With r2SCAN, we obtain for the 96 O atoms in amorphous InGaZnO₄ (defect-free, quenched sample 6) (remark: not checked against measurements; a learned potential made the glass) a mean initial-state O 1s binding-energy shift (of the 4 bonded to 2 Ga and 1 Zn, relative to the mean of all) of -0.11 eV, a mean initial-state O 1s binding-energy shift (of the 5 bonded to 2 Ga and 2 Zn, relative to the mean of all) of 0.00 eV, a mean initial-state O 1s binding-energy shift (of the 3 bonded to 1 Ga and 2 Zn, relative to the mean of all) of -0.29 eV, a mean initial-state O 1s binding-energy shift (of the 3 bonded to 1 Ga and 3 Zn, relative to the mean of all) of 0.53 eV, a mean initial-state O 1s binding-energy shift (of the 6 bonded to 2 In and 1 Ga, relative to the mean of all) of -0.30 eV and a mean initial-state O 1s binding-energy shift (of the 5 bonded to 2 In and 2 Ga, relative to the mean of all) of -0.01 eV.